Computed values

At the SevenNet-0 (machine-learned potential) level, Al2 Bi5 La1 O12 (space group Cm) shows an energy of formation of -2.0 eV per atom.
According to DFT-PBE, HfGeSiO6 (space group P2) has an energy of formation of -2.5 eV per atom.
At the DFT-PBEsol level, ordered Cd$_{0.5}$Hg$_{0.5}$S (space group P3m1) shows an energy of formation of -0.4 eV per atom.
At the PET-OMat-S (machine-learned potential) level, Cd2Co3Ni3C2 (space group P-4m2) shows an energy of formation of 0.1 eV per atom.
According to PET-OMAD-S (machine-learned potential), C1 N1 Nb1 Ru1 (space group P$\bar{6}$m2) has an energy of formation of -0.1 eV per atom.
At the PET-OMat-S (machine-learned potential) level, Fe2Pd3 (space group I4/mmm) shows an energy of formation of 0.0 eV per atom.
At the DFT-r2SCAN level, PtNiGeSi (space group Pmn21) (remark: doubtful: it includes the strain energy of another functional's geometry) shows an energy of formation of -0.5 eV per atom.
According to PET-MAD-S 1.6 (machine-learned potential), C5 Si3 Ti2 (space group R3m) has an energy of formation of -0.3 eV per atom.
According to AM05, Ag2 Bi1 In2 (space group Cm) (remark: doubtful: it includes the strain energy of another functional's geometry) has an energy of formation of 0.1 eV per atom.
According to DFT-PBE, Ba3 Hf2 Te7 (space group I4/mmm) (remark: doubtful: it includes the strain energy of another functional's geometry) has an energy of formation of -1.2 eV per atom.
At the WC level, Ca2 O6 Sc1 V1 (space group I4/m) (remark: doubtful: it includes the strain energy of another functional's geometry) shows an energy of formation of -3.0 eV per atom.
At the DFT-PBE level, antiperovskite Mn$_{3}$GaC (space group Pm$\bar{3}$m) (ferromagnetic configuration) shows an energy of formation of -0.2 eV per atom.